DFT results

the gas-phase dissociation Ti(iPr)Cl3 → Ti(iPr)Cl2 + Cl was studied in ωB97M-V//ωB97X-D3(BJ) (remark: not checked against measurements), where its bond cleavage energy at 0 K equals 4.13 eV.

the gas-phase dissociation ZrHCl3 → ZrHCl2 + Cl was studied in B2GP-PLYP-D3(BJ)//ωB97X-D3(BJ) (remark: not checked against measurements), where its bond cleavage energy at 0 K equals 5.13 eV.

the splitting of AuF(g) into atomic gold and atomic fluorine was studied in r2SCAN-D4//ωB97X-D3(BJ) (remark: not checked against measurements), where its bond cleavage energy at 0 K equals 3.16 eV.

the gas-phase dissociation Si(CH2Ph)Cl3 → Si(CH2Ph)Cl2 + Cl was studied in PBE0-D3(BJ)//ωB97X-D3(BJ) (remark: not checked against measurements), where its bond cleavage energy at 0 K equals 4.66 eV.

the gas-phase dissociation ZnEt(iPr) → ZnEt + iPr was studied in B2GP-PLYP-D3(BJ)//ωB97X-D3(BJ) (remark: not checked against measurements), where its bond cleavage energy at 0 K equals 2.54 eV.

Within ωB97M-V//ωB97X-D3(BJ), the gas-phase dissociation MoCp2(NH2) → MoCp2 + NH2 (remark: not checked against measurements) is found to have a bond cleavage energy at 0 K of 2.33 eV.

the splitting of TeH(g) into atomic tellurium and atomic hydrogen was studied in B2GP-PLYP-D3(BJ)//ωB97X-D3(BJ) (remark: not checked against measurements), where its bond cleavage energy at 0 K equals 2.64 eV.

the gas-phase dissociation IrCp(C2H4)(CO) → IrCp(CO) + C2H4 was studied in ωB97M-V//ωB97X-D3(BJ) (remark: not checked against measurements; a ground state's spin is unsure), where its bond cleavage energy at 0 K equals 2.59 eV.

Within B2GP-PLYP-D3(BJ)//ωB97X-D3(BJ), the gas-phase dissociation Zr(CH2tBu)Cl3 → ZrCl3 + CH2tBu (remark: not checked against measurements) is found to have a bond cleavage energy at 0 K of 2.96 eV.

Within r2SCAN-D4//ωB97X-D3(BJ), the vapor-phase elimination of atomic Cl from AlCl3 to give AlCl2 (remark: not checked against measurements) is found to have a bond cleavage energy at 0 K of 4.86 eV.

Within ωB97M-V//ωB97X-D3(BJ), the reaction IrO(OH)(g) → IrO(g) + OH(g) (remark: not checked against measurements; unsure, as CCSD(T) disagrees; a ground state's spin is unsure) is found to have a bond cleavage energy at 0 K of 4.38 eV.

the vapor-phase elimination of atomic F from SF5Cl to give SF4Cl was studied in B2GP-PLYP-D3(BJ)//ωB97X-D3(BJ) (remark: not checked against measurements), where its bond cleavage energy at 0 K equals 3.81 eV.